Ta5Nb (P2/m, monoclinic)
functional: GGA-PBEsol
separation of the closest pair of atoms: 2.829 Å

W6C5 (C2/m, monoclinic)
functional: r²SCAN
separation of the closest pair of atoms: 2.128 Å

NiTi (P21/m, monoclinic)
functional: GGA-PBEsol
separation of the closest pair of atoms: 2.497 Å

VWSi4 (C2/m)
functional: GGA-PBE
separation of the closest pair of atoms: 2.570 Å

ordered Hf0.5Zr0.5O2 (P21/m, monoclinic)
functional: GGA-PBE
separation of the closest pair of atoms: 2.062 Å

ordered Ge0.5Si0.5O2 (C2, monoclinic)
functional: r²SCAN
separation of the closest pair of atoms: 1.611 Å

TiTaSi4 (P21/m, monoclinic)
functional: GGA-PBE
separation of the closest pair of atoms: 2.427 Å

PtPdTe4 (P21/c, monoclinic)
functional: GGA-PBEsol
separation of the closest pair of atoms: 2.712 Å

Ta2WMo2 (C2/m)
functional: GGA-PBE
separation of the closest pair of atoms: 2.749 Å

Ti6CN5 (C2/m)
functional: GGA-PBE
separation of the closest pair of atoms: 2.091 Å

Nb3Al8 (C2/m, monoclinic)
functional: GGA-PBE
separation of the closest pair of atoms: 2.707 Å

L10 AuAg (P4/mmm, tetragonal), (110) face, 4.1 Å film
functional: GGA-PBE
remark: doubtful
separation of the closest pair of atoms: 2.860 Å

Y2HfGeO7 (Cm)
functional: GGA-PBEsol
separation of the closest pair of atoms: 1.748 Å

β-Mn2V2O7
functional: GGA-PBE
separation of the closest pair of atoms: 1.735 Å

Li2VMoO4 (C2/m, monoclinic)
functional: GGA-PBEsol
separation of the closest pair of atoms: 2.016 Å

Mg2HgZnSe4 (Cm, monoclinic)
functional: GGA-PBEsol
separation of the closest pair of atoms: 2.460 Å